Q: What does PET-OMat-S (machine-learned potential) give for Ru4RhAl5 (P4/mmm)?
A: The bulk modulus B is 194 GPa.

Q: What does HSE06 give for dolomite (C2CaMgO6) (uniaxial strain ε = +1.5% along [0001])?
A: The theoretical E_gap is 7.2 eV.

Q: What does SevenNet-0 (machine-learned potential) give for PbSi5Sn2 (P-42m)?
A: The minimum optical phonon frequency ω_min at the Γ point (imaginary modes negative) is 55.66 cm-1.

Q: What does r2SCAN+D3(BJ) give for O11Sc2Si3Sn (P1) (with the lattice vectors of Al2SnSi3O11) (remark: without LO-TO splitting)?
A: The highest-frequency Γ mode without LO–TO splitting is 1112 cm-1.

Q: What does r2SCAN+rVV10 give for Ba2Ca2GeO8Si (Pm)?
A: The theoretical E_gap is 4.7 eV.

Task: estimate the PBEsol result for Te (P3121) (+1.5% shear, axes [0001] and [1-100]) (remark: doubtful: it relaxed to a cell whose proportions differ from the given one's by over 8%).
Answer: minimum optical phonon frequency ω_min at the Γ point (imaginary modes negative) 81.33 cm-1

Q: What does PBEsol give for Bi2Hf (P4/nmm)?
A: The theoretical E_gap is 0.0 eV.

Q: What does PBEsol give for AuInPd2 (P4/mmm)?
A: The C33 is 220.3 GPa, the C44 is 84.89 GPa, the unscreened plasma energy averaged over polarisation directions is 3.933 eV, the free-carrier plasma energy in the ab plane is 3.594 eV, the ħω_p,c is 4.534 eV and the mean ρ0 × λ over crystal directions is 24.92 10⁻¹⁶ Ω m².

Measurements on unstrained AlCu (body-centered orthorhombic) find a band gap of 0 eV (metallic, no gap).
Q: What does HSE06 give for AlCu (P6/mmm) (+2.4% [1-100] uniaxial strain, lateral dimensions fixed)?
A: The theoretical E_gap is 0.0 eV.

Q: What does PET-OMAD-S (machine-learned potential) give for TiGeO4 (Cmmm)?
A: The mean atomic volume is 10 Å^3/atom.

Task: estimate the PBEsol result for MgCN2 (R-3m) (-3% uniaxial strain along [11-20]).
Answer: strain energy Es 4.156 meV/atom and σ_uniaxial (tensile > 0) -4.091 GPa

Task: estimate the PET-MAD-S 1.6 (machine-learned potential) result for RbNaTeBr6 (P312).
Answer: GH 3.19 GPa, polycrystalline Young's modulus (Hill) 8.59 GPa, C11 17.56 GPa, C12 9.99 GPa, C13 7.47 GPa and C33 8.33 GPa